Task: estimate the r2SCAN+rVV10 result for a polar Pca2_1 ZrO2(001) slab between two RuAl(110) electrodes held at the same potential (8 cation planes thick, CsCl-type RuAl strained to fit the film, abrupt single-domain model, polarization counted from cubic fluorite, polarized from bottom to top, with one O moved from the film's outermost layer into the electrode at the top interface, one per 80 Å², neutral cell, planes counted from the interface that the polarization points away from) (remark: not checked against measurements).
Answer: change in band position relative to the Fermi level in cation plane 1 on introducing the defect -0.04 eV, change in band position relative to the Fermi level in cation plane 2 on introducing the defect -0.08 eV, change in band position relative to the Fermi level in cation plane 3 on introducing the defect -0.12 eV, change in band position relative to the Fermi level in cation plane 4 on introducing the defect -0.16 eV, change in band position relative to the Fermi level in cation plane 5 on introducing the defect -0.20 eV and change in band position relative to the Fermi level in cation plane 6 on introducing the defect -0.25 eV

Q: What does r2SCAN+rVV10 give for a shorted capacitor of polar (Pca21) Hf0.5Zr0.5O2 (001) between Cr(110) electrodes (8 cation planes thick, ordered alloy, bcc Cr strained to fit the film, abrupt single-domain model, polarization counted from cubic fluorite, polarized from bottom to top, with one O moved from the film's outermost layer into the electrode at the bottom interface, one per 79 Å², neutral cell, planes counted from the interface that the polarization points away from) (remark: not checked against measurements; the electrode is strained by up to 5.4%)?
A: The change in band position relative to the Fermi level in cation plane 1 on introducing the defect is 0.10 eV, the change in band position relative to the Fermi level in cation plane 2 on introducing the defect is -0.12 eV, the change in band position relative to the Fermi level in cation plane 3 on introducing the defect is -0.13 eV, the change in band position relative to the Fermi level in cation plane 4 on introducing the defect is -0.10 eV, the change in band position relative to the Fermi level in cation plane 5 on introducing the defect is -0.08 eV and the change in band position relative to the Fermi level in cation plane 6 on introducing the defect is -0.05 eV.